Calculated properties

polar orthorhombic (Pca21) Hf0.5Zr0.5O2 with Sc on 6.25% of the cation sites and compensating vacancies on 1.56% of the O sites ((001) film at +1% biaxial strain, one quasi-random Hf15Zr15Sc2O63 cell, uniform polarization reversal with oxygen crossing the cation planes, through Pbcm) was studied in HSE06 on r2SCAN+rVV10 geometries, where its theoretical bandgap energy (at the transition state) equals 4.88 eV. perovskite-phase BaTiO3 with Ge occupying 1 of the Ti sites in 8 formula units (R3m, cell relaxed at zero pressure) was studied in HSE06 on r2SCAN+rVV10 geometries (remark: not checked against measurements), where its theoretical bandgap energy equals 3.80 eV. Within r²SCAN, charge-compensated In-doped tetragonal ZrO2 (P42/nmc) with In on 12.5% of cation sites and vacancies on 3.12% of O sites (fully relaxed, single Zr28In4O62 SQS) (remark: not checked against measurements) is found to have a theoretical bandgap energy (counting any defect levels) of 3.82 eV. Within HSE06 on r2SCAN+rVV10 geometries, rocksalt GaN co-doped with 4.17% Be on the cation sublattice and 4.17% O on the anion sublattice (fully relaxed, single Ga46Be2N46O2 SQS) (remark: this method missed its lab check) is found to have a theoretical bandgap energy (counting any defect levels) of 2.08 eV. Within GGA-PBEsol, aluminum-doped HfO2, antipolar orthorhombic phase (Pbca), 6.25% of cation sites doped, 1.56% of oxygen sites vacant as compensation (film constrained in plane to the (111) net of the polar phase, biaxially strained by -1%, own lowest-energy orientation, alloy modeled by one Hf30Al2O63 SQS) (remark: not checked against measurements) is found to have a theoretical bandgap energy (counting any defect levels) of 3.69 eV. polar orthorhombic (space group No. 29, Pca2_1) ZrO2 containing Ta on 12.5% of cation sites and compensating cation-site vacancies on 3.12% of cation sites (fully relaxed, single Zr27Ta4O64 SQS) was studied in GGA-PBEsol (remark: not checked against measurements), where its theoretical bandgap energy (counting any defect levels) equals 3.39 eV. Within HSE06 on r2SCAN+rVV10 geometries, perovskite SrTiO3 with 2 Al for Ti and 1 O vacancy in 8 formula units (lowest arrangement found, stress-free, space group Amm2) (remark: not checked against measurements; its symmetry isn't settled) is found to have a theoretical bandgap energy of 3.16 eV. antipolar orthorhombic (Pbca) ZrO2 with Ce on 12.5% of the cation sites, with the dopants filling adjacent cation planes in turn, normal to the polar phase's c axis (no applied stress or strain, modeled with a Zr28Ce4O64 cell) was studied in LDA (remark: not checked against measurements), where its theoretical bandgap energy (counting any defect levels) equals 2.20 eV. Within r2SCAN+rVV10, SrTiO3 perovskite (film orientation: (001), biaxial strain: -1%, SG: I4cm) (remark: not checked against measurements) is found to have a theoretical bandgap energy of 2.47 eV. Within HSE06 on r2SCAN+rVV10 geometries, the 180° DW on (31-40) in wurtzite-type ZnS (IDB* model, kink interval 3½ cells, step mechanism: kink motion, biaxial strain (in the plane perpendicular to the polarization axis): +4%) (remark: not checked against measurements; small changes of the gap are unreliable) is found to have a theoretical bandgap energy (of a single domain, on the supercell's k-mesh) of 3.01 eV, a theoretical bandgap energy (with the walls, on the supercell's k-mesh) of 2.99 eV, a VBM shift relative to a single domain of 0.02 eV and a CBM relative to the single-domain CBM of 0.01 eV. antipolar orthorhombic (Pbca) HfO2 with Zr on 50% of the cation sites, with the dopants filling adjacent cation planes in turn, normal to the polar phase's c axis (no applied stress or strain, modeled with a Hf16Zr16O64 cell) was studied in HSE06 on r2SCAN+rVV10 geometries, where its theoretical bandgap energy (counting any defect levels) equals 5.59 eV. Within HSE06 on r2SCAN+rVV10 geometries, the polar Pca2₁ phase of Hf0.5Zr0.5O2 with 6.25 cat.% Ge ((001) thin film under -2% biaxial strain, one quasirandom Hf15Zr15Ge2O64 supercell) (remark: not checked against measurements) is found to have a theoretical bandgap energy (counting any defect levels) of 5.48 eV.